| Formula | Symmetry | Method | Energy of formation [eV per atom] |
|---|---|---|---|
| AcNi2Si2 | C2/c | r2SCAN meta-GGA | -0.7 |